First-principles data

formula; space group; system; method; remark; surface formation energy [J m-2]
Au-In-Sn compound Au2In6Sn; P-3m1; (10-10)-oriented surface, 16.1 Å film; BEEF-vdW; doubtful: it includes the strain energy of another functional's geometry; 0.43
strontium calcium telluride (SrCa2Te3); Immm; (010)-oriented surface, 9.6 Å film; r2SCAN; -; 0.34
calcium indium fluoride (CaInF6); Fm-3m; (001)-oriented surface, 17.2 Å film; WC; doubtful: it includes the strain energy of another functional's geometry; 0.25
Pd-Au compound PdAu2; R-3m; (11-20)-oriented surface, 4.3 Å film; EAM (force field); -; 1.34
Ti-Al compound Ti4Al; Imma; (100)-oriented surface, 8.8 Å film; mBEEF; doubtful: it includes the strain energy of another functional's geometry; 1.97
(110)-oriented Pb2CdSeTe2 surface; C2/m; 12.5 Å film; PBEsol; -; 0.25
barium lutetium oxide (Ba3Lu2O6); I4/mmm; (101)-oriented surface, 8.4 Å film; WC; doubtful: it includes the strain energy of another functional's geometry; 0.80
BaPd2InAl; P4/nmm; (100) surface, 6.8 Å film; r2SCAN; -; 0.79
ScHfN2; P4/mmm; (110) surface, 6.7 Å film; r2SCAN; -; 1.60
ruthenium iron phosphide (RuFeP4); P2/m; (110)-oriented surface, 9.7 Å film; r2SCAN; -; 1.63
(100)-oriented CdCoOS surface; P4/nmm; 11.2 Å film; HSE06; doubtful: it includes the strain energy of another functional's geometry; 0.72
nickel copper fluoride (NiCuF6); R-3; (11-20)-oriented surface, 4.9 Å film; r2SCAN+rVV10; doubtful: it includes the strain energy of another functional's geometry; 0.88
Au2Ag3; Fdd2; (100) surface, 9.7 Å film; HSE06; doubtful: it includes the strain energy of another functional's geometry; 0.66
(110)-oriented pyrite-type SiN2 surface; -; 9.4 Å film; LDA; doubtful: it includes the strain energy of another functional's geometry; 4.94
Hf-Nb-Zn compound Hf2Nb2Zn; I4/mmm; (101)-oriented surface, 9.8 Å film; MS-B86bl; doubtful: it includes the strain energy of another functional's geometry; 2.28
(010)-oriented In5N2As2Sb surface; Cm; 6.0 Å film; PBEsol; -; 0.57